DFT results

Crystal	System	Functional	Remark	C_Q (e²qQ/h) of ¹¹⁵In [MHz]
a-InGaZnO4 model prepared by cooling at 270 K/ps	In atom (bonded to 6 O at 2.11 to 2.41 Å), pristine, quenched model 7	r2SCAN with semicore states	such values missed their lab check, which had only other elements; a learned potential made the glass; the sign means little, as η is near 1	-181